First-principles data

According to SG4, CaYNi₂ (P4/mmm) has a lowest optical phonon at the zone centre (negative if imaginary) of 97.17 cm⁻¹.